DFT results

formula, space group, case, method, remark, result
CuAl2-type In2Ag, -, +0.8% biaxial strain parallel to (001), r2SCAN, "doubtful: the k-mesh, or the interpolation on it, may be too coarse", density of states within about 0.2 eV of the Fermi energy 0.389 states/eV per atom; strain energy Es 1.068 meV atom⁻¹; half-trace of the in-plane stress tensor (compression negative) 0.613 GPa
rock-salt vanadium(IV) carbide, Fm-3m, -, GFN1-xTB (tight binding), -, K0 213 GPa